Q: What does DFT-r2SCAN give for hydrogen at an interstitial site in MnPd$_7$ (#225)?
A: The binding energy of an extra hydrogen atom to the host lattice is 0.07 eV, the change in cell volume induced by one extra hydrogen atom is 2.5 Å³, the change in total magnetic moment of the cell on adding one H atom is -0.93 μ_B and the net magnetic moment reduction caused by one added H atom is 0.93 μ_B.

Task: estimate the DFT-r2SCAN result for interstitial H in ZnMoN2 (P63mc) (remark: may include the filling of a band).
Answer: binding energy of an extra hydrogen atom to the host lattice -1.54 eV

Task: estimate the DFT-r2SCAN result for hydrogen at an interstitial site in Al$_8$CaY$_3$ (#160).
Answer: binding energy of an extra hydrogen atom to the host lattice -0.07 eV, change in cell volume induced by one extra hydrogen atom 2.5 Å³ and change in total magnetic moment of the cell on adding one H atom 0.00 μ_B

Task: estimate the DFT-r2SCAN result for interstitial H in BeAl2SiN4 (Pc).
Answer: binding energy of an extra hydrogen atom to the host lattice -3.16 eV, change in cell volume induced by one extra hydrogen atom 2.6 Å³ and change in total magnetic moment of the cell on adding one H atom 1 μ_B

Task: estimate the DFT-r2SCAN result for interstitial H in VMoTc2 (Fm-3m).
Answer: binding energy of an extra hydrogen atom to the host lattice -0.70 eV, change in cell volume induced by one extra hydrogen atom 3.1 Å³ and change in total magnetic moment of the cell on adding one H atom 0.79 μ_B

Q: What does r2SCAN+rVV10 give for hydrogen at an interstitial site in Bi$_7$Te$_9$Y$_8$ (#25)?
A: The binding energy of an extra hydrogen atom to the host lattice is -0.73 eV, the change in cell volume induced by one extra hydrogen atom is 5.4 Å³ and the change in total magnetic moment of the cell on adding one H atom is 0.00 μ_B.

Task: estimate the DFT-r2SCAN result for hydrogen at an interstitial site in orthorhombic AlO$_3$Y.
Answer: binding energy of an extra hydrogen atom to the host lattice -3.48 eV, change in cell volume induced by one extra hydrogen atom 3.4 Å³ and change in total magnetic moment of the cell on adding one H atom 1 μ_B

Q: What does DFT-r2SCAN give for hydrogen at an interstitial site in NiPd$_3$ (#129)?
A: The binding energy of an extra hydrogen atom to the host lattice is 0.06 eV, the change in cell volume induced by one extra hydrogen atom is 3.7 Å³, the change in total magnetic moment of the cell on adding one H atom is -0.91 μ_B and the net magnetic moment reduction caused by one added H atom is 0.91 μ_B.

Q: What does DFT-r2SCAN give for hydrogen at an interstitial site in CaLaNi$_4$ (#216)?
A: The binding energy of an extra hydrogen atom to the host lattice is 0.37 eV, the change in cell volume induced by one extra hydrogen atom is 5.6 Å³ and the change in total magnetic moment of the cell on adding one H atom is 0.00 μ_B.

Q: What does DFT-r2SCAN give for hydrogen at an interstitial site in BCo$_2$Mn (#62)?
A: The binding energy of an extra hydrogen atom to the host lattice is -0.20 eV, the change in cell volume induced by one extra hydrogen atom is 1.3 Å³, the change in total magnetic moment of the cell on adding one H atom is -0.39 μ_B and the net magnetic moment reduction caused by one added H atom is 0.39 μ_B.

Q: What does DFT-r2SCAN give for interstitial H in Hf3Zr4TaC4N4 (P63/mmc)?
A: The binding energy of an extra hydrogen atom to the host lattice is -0.12 eV, the change in cell volume induced by one extra hydrogen atom is 2.7 Å³ and the change in total magnetic moment of the cell on adding one H atom is 0.00 μ_B.

Task: estimate the DFT-r2SCAN result for interstitial H in Pt4Al3Ge4 (R-3m) (remark: in a cell of 33 atoms).
Answer: binding energy of an extra hydrogen atom to the host lattice -1.04 eV and change in cell volume induced by one extra hydrogen atom 9.0 Å³

Q: What does DFT-r2SCAN give for hydrogen at an interstitial site in BIrMo (#62)?
A: The binding energy of an extra hydrogen atom to the host lattice is -0.80 eV, the change in cell volume induced by one extra hydrogen atom is 12.0 Å³ and the change in total magnetic moment of the cell on adding one H atom is 0.00 μ_B.

Q: What does DFT-r2SCAN give for hydrogen at an interstitial site in Al$_{20}$Li$_2$Mg (#107)?
A: The binding energy of an extra hydrogen atom to the host lattice is -0.17 eV, the change in cell volume induced by one extra hydrogen atom is 3.3 Å³ and the change in total magnetic moment of the cell on adding one H atom is 0.00 μ_B.

Q: What does DFT-r2SCAN give for hydrogen at an interstitial site in DyLa$_3$Ni$_4$ (#156) (remark: 4f moments left out)?
A: The binding energy of an extra hydrogen atom to the host lattice is 1.02 eV, the change in cell volume induced by one extra hydrogen atom is 0.0 Å³ and the change in total magnetic moment of the cell on adding one H atom is -0.26 μ_B.

Task: estimate the DFT-r2SCAN result for hydrogen at an interstitial site in KPd$_2$ (#63).
Answer: binding energy of an extra hydrogen atom to the host lattice 0.40 eV, change in cell volume induced by one extra hydrogen atom 6.0 Å³ and change in total magnetic moment of the cell on adding one H atom 0.00 μ_B

Task: estimate the DFT-r2SCAN result for hydrogen at an interstitial site in BeCoNiSi (#216).
Answer: binding energy of an extra hydrogen atom to the host lattice -1.58 eV, change in cell volume induced by one extra hydrogen atom 3.9 Å³ and change in total magnetic moment of the cell on adding one H atom -0.08 μ_B

Q: What does DFT-r2SCAN give for hydrogen at an interstitial site in KN$_{30}$W$_{19}$ (#174)?
A: The binding energy of an extra hydrogen atom to the host lattice is 1.63 eV, the change in cell volume induced by one extra hydrogen atom is -0.4 Å³ and the change in total magnetic moment of the cell on adding one H atom is 0.00 μ_B.

Q: What does DFT-r2SCAN give for hydrogen at an interstitial site in Al$_4$Ge$_6$Tc$_5$ (#79)?
A: The binding energy of an extra hydrogen atom to the host lattice is -1.13 eV, the change in cell volume induced by one extra hydrogen atom is 4.0 Å³ and the change in total magnetic moment of the cell on adding one H atom is 0.00 μ_B.

Task: estimate the DFT-r2SCAN result for hydrogen at an interstitial site in GaNi$_4$Si$_7$ (#215).
Answer: binding energy of an extra hydrogen atom to the host lattice -1.68 eV, change in cell volume induced by one extra hydrogen atom 5.5 Å³ and change in total magnetic moment of the cell on adding one H atom 0.00 μ_B

Task: estimate the r2SCAN+rVV10 result for interstitial H in Na2LuBiTe4 (P2/m).
Answer: binding energy of an extra hydrogen atom to the host lattice -1.67 eV, change in cell volume induced by one extra hydrogen atom 13.3 Å³ and change in total magnetic moment of the cell on adding one H atom 1 μ_B

Task: estimate the DFT-r2SCAN result for hydrogen at an interstitial site in Al$_{20}$BaTi$_2$ (#227).
Answer: binding energy of an extra hydrogen atom to the host lattice -0.21 eV, change in cell volume induced by one extra hydrogen atom 3.6 Å³ and change in total magnetic moment of the cell on adding one H atom 0.00 μ_B

Q: What does DFT-r2SCAN give for hydrogen at an interstitial site in GaIr$_9$Si$_3$Zn$_5$ (#38)?
A: The binding energy of an extra hydrogen atom to the host lattice is -0.81 eV, the change in cell volume induced by one extra hydrogen atom is 5.2 Å³ and the change in total magnetic moment of the cell on adding one H atom is 0.00 μ_B.

Q: What does DFT-r2SCAN give for hydrogen at an interstitial site in HfN$_2$Zr (#194)?
A: The binding energy of an extra hydrogen atom to the host lattice is -0.57 eV, the change in cell volume induced by one extra hydrogen atom is 2.4 Å³ and the change in total magnetic moment of the cell on adding one H atom is 0.00 μ_B.

Task: estimate the DFT-r2SCAN result for hydrogen at an interstitial site in chalcopyrite MgN$_2$Si (remark: in a cell of 24 atoms).
Answer: binding energy of an extra hydrogen atom to the host lattice -2.88 eV and change in cell volume induced by one extra hydrogen atom 2.9 Å³

Task: estimate the DFT-r2SCAN result for hydrogen at an interstitial site in As$_{49}$Ir$_3$La$_4$Os$_{12}$ (#148).
Answer: binding energy of an extra hydrogen atom to the host lattice -1.16 eV, change in cell volume induced by one extra hydrogen atom 4.8 Å³ and change in total magnetic moment of the cell on adding one H atom 0.00 μ_B

Task: estimate the DFT-r2SCAN result for hydrogen at an interstitial site in Ge$_2$Si$_4$V$_3$ (#21).
Answer: binding energy of an extra hydrogen atom to the host lattice -0.89 eV, change in cell volume induced by one extra hydrogen atom 3.1 Å³ and change in total magnetic moment of the cell on adding one H atom 0.02 μ_B

Task: estimate the DFT-r2SCAN result for hydrogen at an interstitial site in GaLaNi (#129) (remark: in a cell of 12 atoms).
Answer: binding energy of an extra hydrogen atom to the host lattice 0.68 eV and change in cell volume induced by one extra hydrogen atom 2.8 Å³

Task: estimate the DFT-r2SCAN result for hydrogen at an interstitial site in Al$_9$Ir$_2$La (#141).
Answer: binding energy of an extra hydrogen atom to the host lattice -0.17 eV, change in cell volume induced by one extra hydrogen atom 3.7 Å³ and change in total magnetic moment of the cell on adding one H atom 0.00 μ_B

Task: estimate the DFT-r2SCAN result for hydrogen at an interstitial site in C$_{39}$Nb$_{34}$Yb$_6$ (#87).
Answer: binding energy of an extra hydrogen atom to the host lattice 1.45 eV, change in cell volume induced by one extra hydrogen atom 0.6 Å³ and change in total magnetic moment of the cell on adding one H atom 0.00 μ_B

Q: What does DFT-r2SCAN give for interstitial H in Hf2GeSi3 (Amm2)?
A: The binding energy of an extra hydrogen atom to the host lattice is -1.05 eV, the change in cell volume induced by one extra hydrogen atom is 3.8 Å³ and the change in total magnetic moment of the cell on adding one H atom is 0.00 μ_B.

Task: estimate the DFT-r2SCAN result for hydrogen at an interstitial site in Co$_3$Ni$_3$Ti$_2$ (#187).
Answer: binding energy of an extra hydrogen atom to the host lattice 0.17 eV, change in cell volume induced by one extra hydrogen atom 2.1 Å³, change in total magnetic moment of the cell on adding one H atom -0.71 μ_B and net magnetic moment reduction caused by one added H atom 0.71 μ_B